Simulation summary

We ran rev-vdW-DF2 on PO adsorbed on Rh(100) and found that its d_min(P–Rh), adsorbate P to surface Rh is 2.35 Å and its d_O–P of the adsorbed species is 1.49 Å.